{"compound": "a-InGaZnO4 (cooling rate 270 K/ps)", "system": "O atom (neighbours Zn at 1.96 Å (which has 2 O), Zn at 1.97 Å (4 O), In at 2.16 Å (6 O), In at 2.23 Å (5 O); 3.18 Å from the defect) at interstitial H (charge -1; as H on metal; nearest metals Zn at 1.6 Å, Ga at 2.4 Å, Ga at 2.6 Å, Zn at 3.3 Å and Zn at 3.4 Å)", "method": "r²SCAN", "remark": "such values missed their lab check; a learned potential made the glass; usually not the lowest form at this charge; includes a lasting rearrangement of the glass", "C_Q (e²qQ/h) of ¹⁷O [MHz]": 1.74, "quadrupole asymmetry parameter η": 0.46}